DFT results

crystal & case & theory & remark & result \\
\hline
V_O–N complex near the a-Al2O3/a-InGaZn4O7 interface & z = 0.1 Å into amorphous Al2O3, with z = 0 at interface 1 & hybrid DFT (HSE06) & one site in one model; the glass itself may hold the carrier; a lower electronic state wasn't relaxed; includes a wider rearrangement of the stack; this method missed its lab check & transition level above valence band of amorphous InGaZn4O7 (+3/+2) 0.66 eV \\
O vacancy decorated with H and F near the interface of amorphous HfO2 on amorphous InGaZn4O7 & z = 0.6 Å into amorphous InGaZn4O7, with z = 0 at interface 1 & HISS & one site in one model; one charge is only metastable; the glass itself may hold the carrier; the same calculation in HSE06 missed its lab check & transition level above valence band of amorphous InGaZn4O7 (+2/0) 3.75 eV \\